Calculated properties

Calculations on Ba₂IrCuAl₄ [Amm2, No. 38] (ε_biax = +1.2% in the (100) plane) with DFT-r2SCAN yield a unit cell dimension a of 7.248 Å, a cell parameter along the b axis of 4.286 Å, a unit-cell parameter c of 12.49 Å, a volumetric mass density of 5.463 g cm⁻³, an average nearest-neighbor distance ⟨dNN⟩ of 2.708 Å and a shortest Ir nearest-neighbour distance of 2.532 Å.
Measurements on Ge2Bi2Te5 (trigonal, P-3m1) find a density of 7.17 g/cm³ (293 K, from X-ray cell). Calculations on Ge₂Bi₂Te₅ [Cm, No. 8] with DFT-HSE06 yield a unit cell dimension a of 13.72 Å, a cell parameter along the b axis of 6.132 Å, a unit-cell parameter c of 9.694 Å, a volumetric mass density of 6.719 g cm⁻³, an average nearest-neighbor distance ⟨dNN⟩ of 2.840 Å and a conventional unit cell angle β of 133.3 deg.